DFT results

GeSi2 (P-3m1), +1.5% biaxial strain in the (0001) plane by PBEsol → lowest optical phonon at the zone centre (negative if imaginary) 71.14 cm⁻¹, mean lattice thermal conductivity at 300 K 61.59 W/(m K), lattice thermal conductivity across the c axis at 300 K 67.93 W/(m K), lattice thermal conductivity along the c axis at 300 K 48.91 W/(m K), mean lattice thermal conductivity at 300 K with a single isotope of each element 69.66 W/(m K)